According to RPBE//rev-vdW-DF2, the reaction Si2* → 2 Si* on Al-terminated Al3Ta(110) (remark: not checked against measurements) has a reaction energy (each species adsorbed separately) of 0.65 eV.

At the PBEsol + non-self-consistent spin-orbit coupling on rescaled r2SCAN geometries level, a freestanding (0001) thin film (t = 2.38 nm) of hexagonal Os (space group No. 194) (11 atomic layers, 300 K, current along [1-100]) (remark: not checked against measurements) shows a ballistic conductance per width of 36.3 G₀/nm, a ballistic conductance per cross-sectional area of 1.19 ×10¹⁵ S/m², a ratio to the bulk's ballistic conductance per area of 1.09 and a ratio to the bulk's conductivity (at the same constant relaxation time) of 0.975.

According to HSE06-D3(BJ)//r2SCAN+rVV10, the reaction O-H* + HfCl4 → O-HfCl3* + HCl at a full inhibitor layer of iodoethane (bound by EtI → C2H5* + I*; 1.7 per nm²), less one molecule per cell, on amorphous HfO2 with 6.7 OH per nm² (1.19 nm² cell) (remark: not checked against measurements; one patch of a glass that a learned potential made) has a transition-state energy (relative to the separated reactants) of -1.18 eV, an activation barrier (from the adsorbed state) of 1.54 eV, a shift of the transition-state energy by the inhibitor (inhibited less uninhibited surface, each at its best site) of 0.59 eV, a reaction energy (from the separated reactants to the adsorbed products) of -1.91 eV and a reaction energy (from the separated reactants to the separated products) of -1.28 eV.

At the RPBE + Boltzmann transport level, tetragonal Ta3Be2 (space group No. 127) (remark: the same calculation in r2SCAN missed its lab check; the phonons aren't converged; the mean free path is too short for Boltzmann transport to be reliable) shows an electron mean free path at 295 K, as ρλ over the phonon-limited resistivity (along a) of 2.96 nm, an electron mean free path at 295 K, as ρλ over the phonon-limited resistivity (along c) of 3.13 nm, a current-weighted electron mean free path at 295 K (along a) of 3.30 nm and a current-weighted electron mean free path at 295 K (along c) of 3.52 nm.